Calculated properties

At the HSE level, oxygen on the arsenic site near the Al₂O₃/In₀.₅Ga₀.₅As(001) interface (As-terminated In₀.₅Ga₀.₅As) (4.4 Å into the In0.5Ga0.5As from interface 1, the upper As-terminated (001) face of In0.5Ga0.5As against Al2O3, at a site bonded to 2 Ga + 2 In) (remark: one site in one model) shows a net spin moment (charge state +1) of 0.00 μB, a length of the O atom's shortest bond, to Ga (charge state +1) of 1.900 Å and an intrinsic atomic orbital (IAO) charge of the O atom (charge state +1) of -0.75 e.
According to a mean-field microkinetic model on r2SCAN+rVV10//rev-vdW-DF2 (worse than guessing on published processes), thermal ALD of RuSi on Ru/Si-terminated CsCl-type RuSi(110) from Ru(EtCp)2, then SiH4, then H2 (doses: 10 Pa for 2 s then 100 Pa for 10 s then 100 Pa for 10 s, with 5 s purges) (remark: this model missed its lab check; growth from the precursor alone may be false; the model has no sink for the precursor's carbon, so any that stays limits growth; no growth of RuSi; that may be false, as this functional puts deposition too far uphill) has a net Ru growth per cycle (100 °C) of 0.00 atoms/nm² and a net Si growth per cycle (100 °C) of 0.00 atoms/nm².
At the DD-PBE0 on HSE06 geometries level, B on Al's site next to Y on Al's site in wurtzite AlN in P63mc (charge -1, spin 1/2, about Cs symmetry) shows a net spin on all the Al atoms of 0.28 electrons, a net spin on all the B atoms of 0.43 electrons, a net spin on all the N atoms of 0.27 electrons and a net spin on all the Y atoms of 0.02 electrons.
According to r2SCAN+rVV10, the band of the Si-O stretch of OH bonded to Si (mixed with the bend of OH bonded to Si; motion of the slab's own bonds; 6 modes per cell) at the reacting site before the step O-H* + SiMe3(NEt2) → O-SiMe2(NEt2)* + CH4 on Q³ α-cristobalite SiO₂(101) surface (4.9 SiOH nm⁻²) (1.6 nm² cell) (remark: such values missed their lab check in r2SCAN+rVV10) has a harmonic wavenumber of the band's lowest mode of 890 cm-1, a harmonic wavenumber of the band's highest mode of 957 cm-1, a harmonic wavenumber (as seen by a field normal to the surface) of 924 cm-1 and a harmonic wavenumber (as seen by a field parallel to the surface) of 911 cm-1.
According to r2SCAN molecular dynamics, the recoil ejection of Hf from the surface of monoclinic HfO₂(001) after fluorination, with 7.6 bridging F per nm² (kick 25° from the outward normal at a random open azimuth to the Hf atom, which has 4 Hf-O and 2 Hf-F bonds to the surface and lies 1.13 Å below the highest atom, 1.06 nm² cell at 0 K, one trajectory after a recoil of 30.67 eV) (remark: may be off, as the trajectory didn't conserve energy well) has an angle of its flight from the normal (as the Hf2F2O3 comes clear) of 61 degrees, a kinetic energy of its lateral motion (as the Hf2F2O3 comes clear) of 3.89 eV, a kinetic energy of its rotation and vibration (as the Hf2F2O3 comes clear) of 3.08 eV, a kinetic energy of the slab (as the Hf2F2O3 comes clear) of 4.26 eV and a largest displacement in the slab (as the Hf2F2O3 comes clear) of 2.53 Å.
At the HSE06 on r2SCAN geometries level, an O atom (bonded to 4 In; 3.93 Å from the defect) at interstitial H (charge +1; as a hydroxyl; nearest metals Ga at 2.4 Å, In at 2.6 Å, In at 2.7 Å, In at 2.9 Å and In at 3.1 Å) in amorphous In-Ga-O with In:Ga = 3:1 (remark: such values missed their lab check; a learned potential made the glass) shows a quadrupole coupling C_Q of ¹⁷O of 3.13 MHz.
At the r2SCAN with HSE06 band edges level, the Pd(Zr) defect in HfZrO₄ (HZO) in Cmmm (remark: a further charge may be stable) shows a highest stable charge of 0.00 e and a lowest stable charge of -4 e.
At the r2SCAN+rVV10 on rev-vdW-DF2 geometries level, an ordered monolayer of the alkene C6H12 (Si-H* + R-CH=CH2 → Si-CH2CH2R*, R = butyl) on H–Si(110) (one H on each surface Si) (3.19 molecules per nm², 2 per cell) (remark: this kind of calculation missed its lab check; such changes were mostly too negative) shows a change in work function on coating (the step in the vacuum level, with no band bending) of -0.55 eV.
According to r2SCAN+rVV10//rev-vdW-DF2, Al(CH₂CHCH₂)(C₂H₅)₂(ads) → Al(CH₂CHCH₂)(C₂H₅)(ads) + C₂H₅(ads) on Ni₂Al₃(101̄1) with Al termination (remark: the same calculation in rev-vdW-DF2 missed its lab check; the barrier may be too low, as DFT didn't follow the whole path) has an activation barrier from the adsorbed reactant of 0.26 eV and an energy of the transition state relative to the gas-phase reactant of -2.21 eV.
According to r2SCAN+rVV10, Zn4 adsorbed on clean wurtzite ZnO(101̄0) (lowest heaped or upright form) has a shortest Zn-Zn distance within the cluster of 2.36 Å, a shortest distance to a surface O atom of 1.98 Å, a net Bader charge on the cluster of 1.22 e, a net Hirshfeld spin moment on the cluster of 0.0 μB and an adhesion energy against the free cluster frozen in this shape (positive if bound) of 4.05 eV.
According to DD-PBE0 on r2SCAN geometries, an extra In atom in amorphous Ta3N5 (charge +1, Fermi level at mid-gap, mean over cells' lowest sites) (remark: not checked against measurements; a learned potential made the glass; charge or spin leaves the guest in some cells) has a solution energy (against a free In atom) of -2.54 eV.
According to ωB97X-D3(BJ), the transition state of the gas-phase abstraction Ru(acac)2(CO)2 + OH → Ru(CH3C(O)CHC(CH2)O)(acac)(CO)2 + H2O (doublet path; acac: acetylacetonate) has a C-H distance (breaking bond) of 1.23 Å, a C-H Mayer bond order (breaking bond) of 0.67, a O-H distance (forming bond) of 1.32 Å and a O-H Mayer bond order (forming bond) of 0.36.